Simulation summary

We ran r2SCAN meta-GGA on ScPtSi3 (space group Cmmm) and found that its field gradient Vzz (Pt) is -11.1 ×10²¹ V/m² and its field gradient's asymmetry (Pt) is 0.02.
We ran r2SCAN meta-GGA on Y₃Ir₂PtIn₃ (space group P6̄2m) and found that its field gradient Vzz (Ir) is 29.4 ×10²¹ V/m², its field gradient's asymmetry (Ir) is 0.00, its quadrupole coupling size (Ir) is 579 MHz and its highest NQR line (Ir) is 290 MHz.
We ran r2SCAN meta-GGA on Ag₂AuAl (space group I4/mmm) and found that its field gradient Vzz (Ag) is -0.05 ×10²¹ V/m², its field gradient Vzz (Au) is -14.0 ×10²¹ V/m², its field gradient's asymmetry (Au) is 0.00, its quadrupole coupling size (Au) is 185 MHz and its highest NQR line (Au) is 92.4 MHz.
When SrAuZn₃ (space group I4mm) is calculated with r2SCAN meta-GGA, the field gradient Vzz (Au) is -9.26 ×10²¹ V/m² and the field gradient's asymmetry (Au) is 0.00.
We ran r2SCAN meta-GGA on rubidium tetrafluoroaurate (space group I4/mcm) and found that its field gradient Vzz (Au) is -16.1 ×10²¹ V/m² and its field gradient's asymmetry (Au) is 0.08.
When MgZrPd₂Bi₂ (space group I4̄2d) is calculated with r2SCAN meta-GGA, the field gradient Vzz (Zr) is -0.37 ×10²¹ V/m² and the field gradient's asymmetry (Zr) is 0.00.
When Sc₃AuAl₃Ge₂ (space group P6̄2m) is calculated with r2SCAN meta-GGA, the field gradient Vzz (Au) is -7.62 ×10²¹ V/m² and the field gradient's asymmetry (Au) is 0.00.
We ran r2SCAN meta-GGA on Hf₄AuC₂N (space group R3̄m) and found that its field gradient Vzz (Au) is -45.6 ×10²¹ V/m², its field gradient's asymmetry (Au) is 0.00, its quadrupole coupling size (Au) is 603 MHz and its highest NQR line (Au) is 302 MHz.
When Ni₂Cu₈Au (space group C2/m) is calculated with r2SCAN meta-GGA, the field gradient Vzz (Au) is 2.77 ×10²¹ V/m² and the field gradient's asymmetry (Au) is 0.89.
When CaAuInAl (space group Cmc2₁) is calculated with r2SCAN meta-GGA, the field gradient Vzz (Au) is 6.91 ×10²¹ V/m² and the field gradient's asymmetry (Au) is 0.94.
We ran r2SCAN meta-GGA on CaLa₂Pt (space group R3m) and found that its field gradient Vzz (Pt) is -6.34 ×10²¹ V/m² and its field gradient's asymmetry (Pt) is 0.00.
When Mg₅Au₂Ge (space group Pbam) is calculated with r2SCAN meta-GGA, the field gradient Vzz (Au) is 13.6 ×10²¹ V/m², the field gradient's asymmetry (Au) is 0.10, the quadrupole coupling size (Au) is 179 MHz and the highest NQR line (Au) is 89.8 MHz.
We ran r2SCAN+rVV10 on BiInS₂ (space group P2₁/m) and found that its field gradient Vzz (Bi) is 90.3 ×10²¹ V/m², its field gradient's asymmetry (Bi) is 0.14, its quadrupole coupling size (Bi) is 922 MHz, its highest NQR line (Bi) is 153 MHz, its field gradient Vzz (In) is -7.01 ×10²¹ V/m² and its field gradient's asymmetry (In) is 0.64.
We ran r2SCAN meta-GGA on HfCoNiPt (space group Pmmm) and found that its field gradient Vzz (Pt) is 8.05 ×10²¹ V/m² and its field gradient's asymmetry (Pt) is 0.82.
When Ca₄Ir (space group I4₁/amd) is calculated with r2SCAN meta-GGA, the field gradient Vzz (Ir) is -11.0 ×10²¹ V/m² and the field gradient's asymmetry (Ir) is 0.00.
We ran r2SCAN+rVV10 on LaAuSe (space group P4/nmm) and found that its field gradient Vzz (La) is -0.01 ×10²¹ V/m², its field gradient Vzz (Au) is 35.5 ×10²¹ V/m², its field gradient's asymmetry (Au) is 0.00, its quadrupole coupling size (Au) is 470 MHz and its highest NQR line (Au) is 235 MHz.
When Ca2Ir3O8 (space group R-3m) is calculated with r2SCAN meta-GGA, the field gradient Vzz (Ir) is 13.9 ×10²¹ V/m² and the field gradient's asymmetry (Ir) is 0.15.
We ran r2SCAN meta-GGA on NiPt₄CuGa₂ (space group P4/mmm) and found that its field gradient Vzz (Pt) is -11.2 ×10²¹ V/m² and its field gradient's asymmetry (Pt) is 0.09.
When K₃Hg(NO₂)₄(NO₃) (space group Pnma) is calculated with r2SCAN meta-GGA, the field gradient Vzz (Hg) is 9.80 ×10²¹ V/m², the field gradient's asymmetry (Hg) is 0.45, the quadrupole coupling size (Hg) is 91.7 MHz and the highest NQR line (Hg) is 47.4 MHz.
We ran r2SCAN meta-GGA on La2Pt4Ga5 (space group Fmmm) and found that its field gradient Vzz (Pt) is -11.4 ×10²¹ V/m² and its field gradient's asymmetry (Pt) is 0.67.
When YAu₂Ge₂ (space group I4/mmm) is calculated with r2SCAN meta-GGA, the field gradient Vzz (Y) is -0.05 ×10²¹ V/m², the field gradient Vzz (Au) is -8.90 ×10²¹ V/m², the field gradient's asymmetry (Au) is 0.00, the quadrupole coupling size (Au) is 118 MHz and the highest NQR line (Au) is 58.9 MHz.
We ran r2SCAN meta-GGA on IrSb₂ (space group Pnnm) and found that its field gradient Vzz (Ir) is 24.9 ×10²¹ V/m², its field gradient's asymmetry (Ir) is 0.31, its quadrupole coupling size (Ir) is 492 MHz and its highest NQR line (Ir) is 250 MHz.
When Rb₄AuCl₃ (space group Cmmm) is calculated with r2SCAN+rVV10, the field gradient Vzz (Au) is -1.04 ×10²¹ V/m², the field gradient's asymmetry (Au) is 0.88, the quadrupole coupling size (Au) is 13.8 MHz and the highest NQR line (Au) is 7.71 MHz.
When La₂AgAu (space group Pm) is calculated with r2SCAN meta-GGA, the field gradient Vzz (Au) is 20.2 ×10²¹ V/m², the field gradient's asymmetry (Au) is 0.12, the quadrupole coupling size (Au) is 267 MHz and the highest NQR line (Au) is 134 MHz.